DFT results

tungsten phosphide (WP) [I41md], Va(W)[0] center, supercell size: 36 atoms, chemical potential limit: W-rich | PET-MAD-S 1.6 (machine-learned potential) | formation energy: 0.16 eV
cubic diamond (carbon), N(C) center, x_N = 3.12% | PBEsol | lattice constant a: 3.560 Å | mean distance from the doped site to its 4 nearest neighbours: 1.588 Å | change in volume per atom: 0.508 %
CoNiSi [Pnma], (010) surface, thickness t = 7.3 Å | PET-OMat-S (machine-learned potential) | surface energy: 2.28 J/m2
BiSbSeTe2 [Cm], (010) surface, 4.3 Å film | TPSS | electron affinity: 3.50 eV
NbReSi [P-62m], (10-10) surface, thickness t = 11.9 Å | MACE-MPA-0 (machine-learned potential) | surface energy: 2.61 J/m2
wurtzite aluminum antimonide, (11-20) surface, thickness t = 8.7 Å | WC (remark: doubtful: it includes the strain energy of another functional's geometry) | surface energy: 0.58 J/m2
ScInN2 [I41/amd], (001) surface, 6.8 Å film | PBEsol | surface energy: 1.11 J/m2
TaMoS2Te2 [P-6m2], Sc(Mo) center, 1-in-4 replacement | PBEsol (remark: doubtful: it includes the strain energy of another functional's geometry) | substitution energy: -1.19 eV
magnesium silicon nitride (MgSiN2) [P3m1], (11-20) surface, thickness t = 7.7 Å | PET-OMAD-S (machine-learned potential) | surface energy: 1.01 J/m2
KCd4P3 [R-3m], P(Cd)[0] center (3-fold site), (0001)-oriented, in-plane biaxial strain of -3%, supercell size 32 atoms | PBE (remark: doubtful: the moment doesn't fit the electron count, so bands are partly filled on this k-mesh) | net spin moment of the cell: 0.634 μB | largest spin moment on one atom: 0.093 μB
InGaNAs, (11-20) film, about 8 Å thick (on the ordered crystal's own axes), with P for the outermost As | PBE+D3 | electron affinity: 4.65 eV
ZrPtGe [F-43m], (110) surface, thickness t = 6.5 Å | r2SCAN | computed band gap: 0.00 eV
orthorhombic Cu2GeSe3 [Imm2], (100) surface, 8.0 Å film | PBEsol | work function: 5.06 eV
AuIn2, (110)-oriented film, ~9 Å thick, outermost Au replaced by Pt | PBEsol | mean distance to the nearest neighbour: 2.735 Å | height between the outermost atoms: 6.952 Å | distance from a replaced site to the nearest atom of the rest of the film: 2.675 Å
C49-titanium disilicide, (001) surface, thickness t = 5.3 Å | revPBE | density of states within about 0.2 eV of the Fermi level: 0.429 states/eV per atom
PbGeSTe [R3m], Bi(Pb) center, 1-in-7 replacement | PET-MAD-S 1.6 (machine-learned potential) | substitution energy: 0.98 eV
In2AlAsSb2 [P3m1], (11-20) surface, thickness t = 8.8 Å | PBEsol | surface energy: 0.40 J/m2
RuPd [P4/mmm] | PBEsol | density: 12.37 g/cm³ | mean distance to the nearest neighbour: 2.677 Å | mean distance from Pd to its 12 nearest neighbours: 2.701 Å | mean distance from Ru to its 12 nearest neighbours: 2.701 Å
WMoGe2Si2 [C2/m], (110) surface, thickness t = 9.1 Å | PET-OMat-S (machine-learned potential) | surface energy: 1.71 J/m2
ZnSiN2 [R-3m], Li substituting for Zn, 1 in 7 | PBEsol | computed widest gap near the Fermi level: 2.665 eV | computed gap between filled and empty levels: 0.000 eV
Co3Ni2Si10 [C2/m] | r²SCAN+rVV10 | density of states within about 0.4 eV of the Fermi level: 0.205 states/eV per atom
HfO2, (100) film, about 9 Å thick, with Ti for the outermost Hf | HSE06 | computed band gap: 3.12 eV
InGaAl2O6 [R3] | PBEsol | computed widest gap near the Fermi level: 2.901 eV | computed gap between filled and empty levels: 2.901 eV
MgHgSe2 [R3m], Br substituting for Se (next to 1 Hg and 3 Mg), 1 in 14 | r2SCAN | substitution energy: 0.41 eV